First-principles data

We ran r²SCAN on tetragonal ScPdSn₂ (I4/mmm) and found that its 5p orbital population per Sn atom (occupied states) is 2.7 and its tin 5p band centre (filled states only, Fermi level at zero) is -3.36 eV.
Measurements on SiC (3C, F-43m) find a pressure slope of the gap of -4 meV/GPa (indirect gap, initial slope at zero pressure, corrected for TO(X) phonon shift, optical absorption). Measurements on SiC (phase not stated) find a bulk modulus of 213 GPa (ceramic). When 57R-silicon carbide is calculated with r²SCAN, the slope of E_g versus pressure is -0.4 meV/GPa, the calculated derivative of the band gap with respect to ln V is 0.08 eV, the calculated a_V (lowest direct gap) is -0.16 eV and the B is 228 GPa.